Formula & Symmetry & Method & Remark & top zone-centre optical mode [1/cm] \\
\hline
SnSi3CGe3 & Cm & PET-OMAD-S (machine-learned potential) & without LO-TO splitting & 696 \\
Sc$_{3}$InAlN$_{5}$ & I4mm & GGA-PBEsol & without LO-TO splitting & 764 \\
CsKH$_{2}$F$_{4}$ & I422 & PET-MAD-S 1.6 (machine-learned potential) & without LO-TO splitting & 1497 \\
PdSeS & Pca21 & PET-MAD-S 1.6 (machine-learned potential) & doubtful: it relaxed to a cell whose proportions differ from the given one's by over 8%; without LO-TO splitting & 382 \\
NbVN$_{2}$ & P3m1 & PET-MAD-S 1.6 (machine-learned potential) & without LO-TO splitting & 625 \\
Sn$_{4}$S$_{3}$Se$_{5}$ & Pm & PET-OMAD-S+D3(BJ) (machine-learned potential) & without LO-TO splitting & 299 \\
RuNiAl3 & I4mm & GGA-PBE & without LO-TO splitting & 411 \\
HfZr$_{2}$CN$_{2}$ & P$\bar{3}$m1 & GGA-PBEsol & without LO-TO splitting & 598 \\
MgCdZn$_{2}$S$_{4}$ & R3m & GGA-PBEsol & without LO-TO splitting & 378 \\
Ca4PAsI2 & C2/m & PET-MAD-S 1.6 (machine-learned potential) & without LO-TO splitting & 259 \\
ZrTi$_{4}$N$_{5}$ & I4/mmm & PET-MAD-S 1.6 (machine-learned potential) & without LO-TO splitting & 598 \\
AgCuNiSn & F$\bar{4}$3m & MACE-MPA-0 (machine-learned potential) & without LO-TO splitting & 161 \\
Ga$_{3}$Se$_{2}$S & Cm & PET-MAD-S 1.6+D3(BJ) (machine-learned potential) & without LO-TO splitting & 347 \\
ZrTiGe$_{2}$Si$_{2}$ & C2 & PET-MAD-S 1.6 (machine-learned potential) & without LO-TO splitting & 369 \\
InAlS3 & R3c & SevenNet-0 (machine-learned potential) & without LO-TO splitting & 334 \\
TaNbAsP & Imm2 & PET-OMAD-S (machine-learned potential) & without LO-TO splitting & 373 \\
In4AlN5 & C2/m & GGA-PBEsol & without LO-TO splitting & 581 \\
Ca$_{2}$PbF$_{6}$ & P$\bar{3}$m1 & GGA-PBE & without LO-TO splitting & 374 \\
Al$_{5}$P$_{3}$As$_{2}$ & Imm2 & PET-MAD-S 1.6 (machine-learned potential) & without LO-TO splitting & 448 \\
ZrTiNbN3 & Imm2 & SevenNet-0 (machine-learned potential) & without LO-TO splitting & 462 \\
BePdF6 & R-3 & SevenNet-0 (machine-learned potential) & without LO-TO splitting & 547 \\
HfZrN$_{2}$ & P$\bar{6}$m2 & PET-OMat-S (machine-learned potential) & without LO-TO splitting & 625 \\
GeSb$_{2}$Se$_{2}$Te$_{2}$ & R3m & DFT-LDA & without LO-TO splitting & 191 \\
Sc$_{2}$S$_{2}$Se & I$\bar{4}$m2 & PET-OMAD-S (machine-learned potential) & without LO-TO splitting & 379 \\
ordered Sb2S0.5Se0.5Te2 & Cm & PET-MAD-S 1.6+D3(BJ) (machine-learned potential) & without LO-TO splitting & 229 \\
InGaS2 & P63mc & PET-MAD-S 1.6+D3(BJ) (machine-learned potential) & without LO-TO splitting & 329 \\
Pb$_{2}$SnSSe$_{2}$ & P3m1 & PET-MAD-S 1.6 (machine-learned potential) & without LO-TO splitting & 189 \\
CaMgH$_{4}$ & P2$_{1}$/m & MACE-MPA-0 (machine-learned potential) & without LO-TO splitting & 1398 \\
Mn$_{2}$SiGe & P2$_{1}$ & PET-OMat-S (machine-learned potential) & without LO-TO splitting & 404 \\
CoNi2 & P-3m1 & PET-OMat-S (machine-learned potential) & without LO-TO splitting & 270 \\
Ti$_{5}$VC$_{6}$ & C2/m & GGA-PBEsol & without LO-TO splitting & 738 \\
MnCoNi$_{2}$ & Pmmm & PET-OMat-S (machine-learned potential) & not the ground state; without LO-TO splitting & 268 \\